Computed values

DFT (r2SCAN) run on BaGdSb (No. 139) finished: shear modulus G = 18 GPa, modulus of elasticity in tension = 46 GPa
r²SCAN+rVV10 run on As2InPd7 (No. 139) finished: shear modulus G = 44 GPa, modulus of elasticity in tension = 121 GPa
DFT (r2SCAN) run on Ge3O8Sn (No. 154) finished: shear modulus G = 18 GPa, modulus of elasticity in tension = 46 GPa
r²SCAN+D4 run on BiBrTe (No. 156) finished: shear modulus G = 12 GPa, modulus of elasticity in tension = 29 GPa
r²SCAN+U run on CaCu2O4 (I41/a) finished: shear modulus G = 59 GPa, modulus of elasticity in tension = 153 GPa
r²SCAN+rVV10 run on CuSb3Sn2 (No. 160) finished: shear modulus G = 15 GPa, modulus of elasticity in tension = 43 GPa
DFT (r2SCAN) run on HfZrCu2Ga2 (P-6m2) finished: shear modulus G = 89 GPa, modulus of elasticity in tension = 220 GPa
DFT (r2SCAN) run on NbCo2B (P21/c) finished: shear modulus G = 150 GPa, modulus of elasticity in tension = 372 GPa
r²SCAN+rVV10 run on GaNTi2 MAX phase finished: shear modulus G = 124 GPa, modulus of elasticity in tension = 300 GPa
DFT (r2SCAN) run on Ti3Sn7O20 (Amm2) finished: shear modulus G = 95 GPa, modulus of elasticity in tension = 246 GPa
DFT (r2SCAN) run on MgO3V (No. 63) finished: shear modulus G = 37 GPa, modulus of elasticity in tension = 100 GPa
DFT (PBEsol) run on As2Gd2Ni (No. 194) finished: shear modulus G = 51 GPa, modulus of elasticity in tension = 130 GPa
r²SCAN+D4 run on hexagonal GaTe finished: shear modulus G = 16 GPa, modulus of elasticity in tension = 39 GPa
DFT (r2SCAN) run on Sr3Nb2O7 (P42/mnm) finished: shear modulus G = 67 GPa, modulus of elasticity in tension = 177 GPa
DFT (r2SCAN) run on NaPtGaO4 (Imma) finished: shear modulus G = 53 GPa, modulus of elasticity in tension = 142 GPa
DFT (r2SCAN) run on Al3Ca3Zn8 (No. 71) finished: shear modulus G = 39 GPa, modulus of elasticity in tension = 98 GPa